First-principles data

1. Si₀.₅Ge₀.₅(100)(2×1) with two H per dimer (one on each atom), etch step (*Ge)(*GeH)(*Si)SiF + HF(g) + H2O(g) → (*Ge)(*GeH)SiF2 + *SiH + H2O(g) (HF breaking the Si-Si back bond, with H2O as the proton's relay), initial coordination shell of Si: F at 1.61 Å, Si at 2.36 Å, two Ge at 2.40 and 2.46 Å, rupture of the 2.36 Å bond, supercell area 1.22 nm²: HSE06-D3(BJ)//r2SCAN+rVV10 (remark: its k-points omit Γ, so the gap may be too wide; one random arrangement of the alloy) calculated thin-slab bandgap (before the etch step, surface states included) 2.02 eV, energy of the highest occupied state of the initial slab, referenced to vacuum -5.46 eV, lowest unoccupied orbital energy of the initial slab on the absolute vacuum scale -3.44 eV, calculated electronic gap of the thin product slab (surface states included, no gas-phase products present) 2.17 eV, slab HOMO energy vs. vacuum after reaction, with any gas-phase product removed -5.61 eV, lowest unoccupied energy level of the slab relative to vacuum after the reaction step and removal of any gaseous product -3.45 eV
2. cementite-type Co₃C: rev-vdW-DF2 (remark: not checked against measurements) ΔH_f(298 K), harmonic approximation 0.083 eV per atom
3. clean W(110) surface, reaction [C5H7O2]* + Mo(cht)(CO)3 → [C5H7O2]Mo(cht)(CO)2* + CO (Mo(cht)(CO)3 = tricarbonyl(cycloheptatriene)molybdenum) at a full inhibitor layer of acetylacetone (enol) (bound by Hacac → C5H7O2* + ½ H2; 2.7 per nm²), in-plane cell area 1.48 nm², pressure of the gas 10 Pa: transition-state theory on rev-vdW-DF2//r2SCAN+rVV10 (remark: not checked against measurements; a spectator ligand has slipped on or left its metal; from a constrained structure, not a true saddle; with estimated vibrations) log10 of the surface reaction rate constant relative to the adsorbed state, k in s⁻¹, T = 250 °C -13.4
4. gas-phase reaction e + P(SH)₂ → SH⁺ + P(SH) + 2e: PBE0-D3(BJ)//ωB97X-D3(BJ) (remark: not checked against measurements; a ground state's spin is unsure) thermodynamic energy threshold E_thr at 0 K 13.16 eV
5. Si–O bond cleavage in Si(OSiH₃)₂(OCH₃)-OSiH₃ (a cluster model of SiO₂) by OH⁻ in aqueous solution, associative pathway, 3 additional explicit waters, etchant concentration 1 mol/L: LC-ωPBE-D3(BJ)/SMD//B3LYP-D4 (remark: this method missed its lab check) ΔG of the reactant complex vs. separated reactants (25 °C) 41.2 kJ mol⁻¹, ΔG_TS1 relative to the sum of the isolated reactants (Si–O bond making, T = 25 °C) 62.5 kJ mol⁻¹, Gibbs free energy of the intermediate (adduct) relative to the separated reactants at 25 °C 8.1 kJ mol⁻¹, G(TS2) − G(separated reactants) for the Si–O bond-breaking step at 25 °C 36.5 kJ mol⁻¹, relative free energy of the product complex (PC) at 25 °C, with the sum of the isolated reactants set to zero -6.6 kJ mol⁻¹
6. electron-impact ion-pair formation of Re⁺ and Br⁻ from gas-phase ReBr: r2SCAN-D4//ωB97X-D3(BJ) (remark: not checked against measurements; a ground state's spin is unsure) thermodynamic energy threshold E_thr at 0 K 7.19 eV
7. gas-phase reaction e + Co(CO)₄ → CO⁺ + Co(CO)₃ + 2e: ωB97M-V//ωB97X-D3(BJ) (remark: not checked against measurements) thermodynamic energy threshold E_thr at 0 K 15.28 eV
8. CH₃OH* → CH₃O* + H* on Co(0001): rev-vdW-DF2 (remark: not checked against measurements) reaction energy with each species adsorbed separately -0.81 eV
9. amorphous SiO2 with 4.1 OH per nm², reaction [C2H5O]* + MoO2Cl2 → Cl* + [C2H5O]MoO2Cl at a full inhibitor layer of ethanol (bound by EtOH + OH* → C2H5O* + H2O; 3.4 per nm²), 1.45 nm² cell: ωB97M-V//r2SCAN+rVV10 (remark: not checked against measurements; one patch of a glass that a learned potential made; the slab has a lower form) reaction energy with the products still adsorbed, referenced to the separated reactants 0.14 eV, overall energy change of reaction from isolated reactants to isolated products 0.51 eV
10. Si–N bond-breaking step in wet etching of silicon nitride by aqueous HF in the presence of H₃O⁺ (SiF-NH at one corner of a Si₄(NH)₆ cage cluster, H at the others), with 3 extra water molecules treated explicitly, 1 mol L⁻¹ preassembled etchant, via an associative pathway: PBE0-D3(BJ)/SMD//B3LYP-D4 (remark: this method missed its lab check) ΔG of the reactant complex vs. separated reactants (25 °C) -20.4 kJ mol⁻¹, ΔG‡(TS1) relative to separated reactants (Si–F formation + 2 H transfers, 25 °C) -4.5 kJ mol⁻¹, Gibbs free energy of the intermediate (adduct) relative to the separated reactants at 25 °C -81.5 kJ mol⁻¹, relative free energy of the product complex (PC) at 25 °C, with the sum of the isolated reactants set to zero -156.0 kJ mol⁻¹
11. a single Ir adatom on one layer of pseudomorphic Cu on Ir(111): transition-state theory on RPBE with r2SCAN+rVV10's prefactor (remark: not checked against measurements; the added element's arrangement is assumed; only a scale, as the barrier is under 3 kT) hopping rate per path in the easiest direction at 400 °C 1.8e+11 s⁻¹
12. clean Ru(101̄0) surface, etch step HCl(g) → Cl (on 2 Ru) + H (on 3 Ru) (HCl breaking its H-Cl bond), 0.92 nm² supercell: r2SCAN+rVV10 (remark: not checked against measurements; no saddle was found; r2SCAN+rVV10's magnetism here may be an artefact) ΔE‡ relative to the initial state 0.00 eV
13. gaseous RhCl(PF3)2: ωB97M-V//PBE0-D3(BJ) spin multiplicity of the ground state 1
14. monoclinic Nb₆C₅, r2SCAN-relaxed structure, c < a < b: LAK + Boltzmann transport with a constant mean free path (remark: the same calculation in r2SCAN missed its lab check) n_H(295 K) from the magnitude of the mean Hall coefficient 2.12 ×10²² cm⁻³, μ_H(295 K) per nm of mean free path 1.79 cm² V⁻¹ s⁻¹
15. oxygen vacancy in amorphous indium–gallium–zinc oxide (In:Ga:Zn atomic ratio 4:1:1), N = 174 atoms, sample 4: HSE06 + transition-state theory with r2SCAN prefactors (remark: a learned potential made the glass; not checked against measurements; corrected for the glass's own relaxation) log10 of the defect diffusion coefficient in cm²/s for charge state +2 at 100 °C -21.2, log10 of the defect diffusion coefficient in cm²/s for charge state +2 at 200 °C -16.7, log10 of the defect diffusion coefficient in cm²/s for charge state +2 at 300 °C -13.8, log10 of the defect diffusion coefficient in cm²/s for charge state +2 at 400 °C -11.8
16. amorphous InGaZnO4 of low density (5.24 g/cm³), O atom (bonded to 1 In, 1 Ga and 2 Zn; 2.68 Å from the defect) at an O vacancy (charge +2; the missing O was bonded to 1 In, 2 Ga and 1 Zn; nearest metals Ga at 1.9 Å, Ga at 2.0 Å, Zn at 2.1 Å, In at 2.5 Å and Zn at 3.7 Å): LAK on r2SCAN geometries (remark: such values missed their lab check; a learned potential made the glass; includes a lasting rearrangement of the glass) ¹⁷O quadrupolar coupling constant C_Q -2.34 MHz
17. Al₂O₃/Al₀.₂₅Ga₀.₇₅N(0001), O atom (bonded to 3 Al at 1.73 to 1.89 Å; 2.7 Å from the defect's centre; 5.2 Å into the amorphous Al2O3 from the interface at the Ga face (0001) of Al0.25Ga0.75N) at an O vacancy (charge +2; 3.2 Å into the amorphous Al2O3 from the interface at the N face (000-1) of Al0.25Ga0.75N) in a stack: HSE06 ΔSCF (remark: atoms' shifts narrowly missed their lab check; one small model of the interface; the glass has partly ordered; includes a wider rearrangement of the stack; atoms move off their sites) O 1s chemical shift from the average binding energy in the bulk-like region of the amorphous Al₂O₃ in the absence of the defect 1.56 eV
18. GaN(0001), with three Cl for every four top Ga atoms, etch step *GaCl2 + HF(g) → *GaCl2-F + H (on 1 N) (HF splitting its H-F bond), 1.05 nm² supercell: ωB97M-V//r2SCAN+rVV10 (remark: not checked against measurements; other bonds change too; the polar slab has an unscreened field) E_product − E_reactants for the same dissociation (reactants separated, product the lowest in energy found and possibly bonded otherwise than written) 0.45 eV
19. non-crystalline In–Ga–Zn oxide with [In]:[Ga]:[Zn] = 1:3:6, O atom (bonded to 4 Zn; 3.80 Å from the defect) at interstitial H (charge -1; as H on metal; nearest metals Zn at 1.7 Å, Zn at 1.7 Å, Ga at 2.6 Å, Zn at 2.7 Å and Ga at 3.0 Å): HSE06 on r2SCAN geometries (remark: such values missed their lab check; a learned potential made the glass; usually not the lowest form at this charge) ¹⁷O quadrupolar coupling constant C_Q 3.20 MHz
20. hydroxylated monoclinic HfO2(001), with 7.6 bridging OH per nm², recoil ejection of OH from the surface, OH recoiling as a unit along the outward normal, bound to the surface by 2 O–Hf bonds, its O initially 0.51 Å below the uppermost atom, 1.06 nm² supercell at 0 K: HSE06 on r2SCAN geometries (remark: not checked against measurements) unrelaxed removal energy of neutral OH (all atoms fixed) 5.96 eV
21. otherwise H-passivated 4H-SiC(0001) surface with bilayer-high steps, reaction F* + H* → HF(g) (recombinative desorption) at an atom of a step's edge and the lower terrace's nearest (C-F and Si-H), 2.62 nm² supercell: transition-state theory on r2SCAN+rVV10 (remark: this method missed its lab check on barriers) log10(k/s⁻¹) at 1100 °C 5.1, log10(k/s⁻¹) at 1350 °C 6.5, log10(k/s⁻¹) at 1600 °C 7.6
22. the gas-phase ion-pair formation e⁻ + MoEt → Mo⁺ + C2H5⁻ + e⁻: B2GP-PLYP-D3(BJ)//ωB97X-D3(BJ) (remark: not checked against measurements) thermodynamic energy threshold E_thr at 0 K 9.23 eV
23. Zr impurity replacing Hf at the 180° DW on (010) in the polar o-phase (Pca2_1) of Hf₀.₅Zr₀.₅O₂, with the tetragonal pattern reversed and the polar layers in register, which is locally Pbca, cations ordered in planes that alternate along c, at +1% biaxial strain across the polar axis, charge 0, defect at (0, 0, 0) of the non-polar parent's cell, one defect per 53 Å² of wall: r2SCAN+rVV10 shortest bond distance around Zr at the energetically preferred domain-wall site 2.06 Å, Zr Bader charge at the energetically favoured wall site 2.69 e, smallest Zr bond length, lower-energy domain 2.05 Å, QTAIM (Bader) net charge of Zr in its favored domain 2.69 e
24. perovskite phase of CaZrO₃, (001) film, -2% epitaxial strain, P21/m phase, pseudocubic a ≤ b, monodomain, at constant strain and T = 0 K: DFT-LDA (remark: not checked against measurements) mean static dielectric constant ε_0 34.3, out-of-plane static dielectric constant 34.1, ε_a(0) 22.2, static dielectric constant along b 46.6, static permittivity parallel to the c axis 34.1
25. reaction SiBrCH3* → SiCH3* + Br* on C54-TiSi2(111): non-spin-polarized r2SCAN+rVV10//rev-vdW-DF2 (remark: the same calculation in rev-vdW-DF2 missed its lab check; these minima needn't be the lowest) E_a,fwd (from the adjacent pre-TS minimum) 0.413 eV, E_a,rev from the local minimum directly following the TS 0.027 eV
26. amorphous In-Ga-Zn oxide (In:Ga:Zn = 1:1:4), O atom (neighbours Ga at 1.86 Å (which has 4 O), Zn at 1.90 Å (4 O), Zn at 1.96 Å (4 O), Zn at 2.09 Å (5 O)), defect-free, quenched sample 1: r2SCAN ΔSCF (remark: not checked against measurements; a learned potential made the glass) O 1s core-level shift (CLS) from the mean O binding energy in the pristine film 0.12 eV
27. Cu/Ir(2 ML)/Rh(111) (single adatom, pseudomorphic film): transition-state theory on PBEsol (remark: not checked against measurements; the added element's arrangement is assumed; only a scale, as the barrier is under 3 kT) hopping rate per path in the easiest direction at 400 °C 1.5e+11 s⁻¹
28. third transition state in the aqueous cleavage of the Si-O bond of Si(OH)2F-OSi(OH)3 (a cluster model of SiO2) by HF with HCl, 3 further explicit waters, etchant at 1 mol/L, its parts already together, associative path; at this point: Si-O breaks: ωB97M-V/SMD//B3LYP-D4 Wiberg bond order between the central Si and the leaving O 0.26, IAO charge on the central Si atom 2.01 e, net atomic charge of the leaving O from IAO population analysis -0.87 e
29. zinc-blende-type AlN alloyed with Zn and Hf at cation fractions of 8.33% and 8.33%, respectively, σ = 0, single SQS configuration, Al₄₀Zn₄Hf₄N₄₈: HSE06 on r2SCAN+rVV10 geometries (remark: not checked against measurements) ΔE relative to wurtzite 44.6 meV per formula unit
30. association complex formed by Ta(CH₃)₃Cl₂ and Si₂H₆ in the gas phase before they exchange ligands to yield TaH(CH₃)₃Cl and SiH₃SiH₂Cl, S = 0: PBE0-D3(BJ)//ωB97X-D3(BJ) (remark: not checked against measurements) 298 K enthalpy referenced to the isolated reactants -9.3 kJ mol⁻¹
31. isolated system of one neutral palladium atom and one neutral indium atom, lowest-energy electronic solution found, classical scattering integral over the repulsive part of the pair potential, energy as E_CM: scalar-relativistic CCSD(T) (remark: not checked against measurements) diffusion cross section at 100 eV 5.32 Å², diffusion cross section at 300 eV 3.44 Å²
32. a-Si₄O₅N₂, reaction Si-N + NH3 → Si-NH2 + H-N of one molecule with one Si-N bond, one representative scissile bond of 1.71 Å making angles of 113° and 119° at N, first shells: 1 O and 3 N around the attacked Si, 3 Si around the leaving N: transition-state theory on r2SCAN+rVV10 (remark: not checked against measurements; a learned potential made the glass; other bonds change too; may be several orders of magnitude too high; includes the molecule's move from another atom, where it may react more easily; the attacked bond doesn't fully break; no tunnelling or back reaction) log10 of the first-order rate constant in s⁻¹ at 25 °C for a molecule adjacent to the bond -28.0